Simulation summary

With PBEsol, we obtain for ZnZr2HfP in Cmc21 an average distance between Hf and its 4 nearest neighbours of 2.643 Å.
Calculations on TiHf2N2 in C2/m with r2SCAN yield an average distance between Hf and its 4 nearest neighbours of 2.252 Å.
With r2SCAN, we obtain for VHf3Ta4C6 in P1 an average distance between Hf and its 4 nearest neighbours of 2.247 Å.
Calculations on HfZr2SiO8 in I-4 with r2SCAN (remark: doubtful: two programs disagree under PBEsol) yield an average distance between Hf and its 4 nearest neighbours of 2.008 Å.